Computed values

crystal & symmetry & case & method & remark & result \\
\hline
NaMoTl2F6 & Fm-3m & +2% biaxial strain in the (111) plane, other dimensions held & DD-r2SCANH & - & maximum local spin moment 2.033 μB \\
TiMoS$_3$Se & Cm, No. 8 & on the lattice of TiZrS3Se & HSE03 & - & maximum local spin moment 1.656 μB \\
CuC2N2O2 & P-1 & - & TASK & not the ground state & maximum local spin moment 0.683 μB \\
CdMnTe$_2$ & Pmm2, No. 25 & - & DFT (LDA) & not the ground state & maximum local spin moment 4.256 μB; direction-averaged hole mass m$_h$ (harmonic mean) 0.154 m_e \\